Computed values

We ran PET-OMat-S (machine-learned potential) on FePtNi (space group No. 107) ((110) plane strained biaxially by +2.4%) and found that its softest optical mode frequency at q = 0 (negative if unstable) is 104.8 1/cm.
When MgYAu4 (space group F-43m) is calculated with PBEsol+SOC, the DOS near E<sub>F</sub> (about ±0.2 eV) is 0.561 states/eV per atom.
When ordered In<sub>0.5</sub>Ga<sub>0.5</sub>Sb (space group No. 8) is calculated with PBEsol, the atomic volume is 31.5 Å³ per atom.
When monoclinic indium(II) selenide (space group No. 12) is calculated with TASK, the calculated bandgap is 1.84 eV. As measured, InSe (phase not stated) has a band gap of 1.3 eV (300 K).
We ran HLE16 on CsKRb<sub>2</sub>Li<sub>4</sub>Te<sub>4</sub> (space group No. 107) ((001) plane strained biaxially by -0.75%) and found that its average high-frequency dielectric constant is 3.562, its orientationally averaged refractive index in the long-wavelength limit is 1.887 and its birefringence Δn (n<sub>e</sub> − n<sub>o</sub>) is -0.074.
When ordered Sn<sub>0.5</sub>Ge<sub>0.5</sub>O (space group No. 7) is calculated with r²SCAN+rVV10, the atomic volume is 17.3 Å³ per atom.
We ran r2SCAN on K<sub>2</sub>BeGeCl<sub>6</sub> (space group No. 146) and found that its directionally averaged hole effective mass (harmonic mean) is 5.717 m_0.
When In2B3P5 (space group Imm2) is calculated with r2SCAN, the calculated bandgap is 0.00 eV.
We ran SOGGA11 on Sc2RuNi (space group Fm-3m) (remark: without LO-TO splitting) and found that its top zone-centre optical mode is 256 1/cm.
When NaNbN2 (space group R-3m) is calculated with PBEsol, the elastic stiffness c33 is 200.4 GPa, the elastic stiffness c44 is 54.85 GPa, the Poisson's ratio (Hill) is 0.213, the isotropic aggregate V<sub>P</sub> is 7.330 km/s, the transverse sound velocity v<sub>t</sub> of the polycrystalline aggregate is 4.425 km/s and the Θ<sub>D</sub> (elastic) is 640.4 K.
We ran PBEsol on TaVPt2 (space group Fmmm) and found that its atomic volume is 14.8 Å³ per atom.
When rubidium tantalate (space group No. 221) (using the KTaO<sub>3</sub> cell parameters) is calculated with HSE06, the calculated direct gap E<sub>g</sub>,dir is 3.898 eV.
We ran HSE06 on Pd3Ag (space group I4/mmm) and found that its DOS near E<sub>F</sub> (about ±0.2 eV) is 0.748 states/eV per atom and its mean carrier speed at the Fermi energy is 4.139 10⁵ m/s.
We ran optPBE-vdW on ZrIr<sub>2</sub>SSe<sub>5</sub> (space group No. 8) (1.5 GPa) and found that its DOS near E<sub>F</sub> (about ±0.2 eV) is 0.501 states/eV per atom.
When bismuth tellurium chloride (space group No. 186) is calculated with rev-vdW-DF2 (remark: without LO-TO splitting), the top zone-centre optical mode is 190 1/cm.
We ran PBEsol on KNaZn3O4 (space group Cm) (remark: doubtful) and found that its static relative permittivity is 10.9.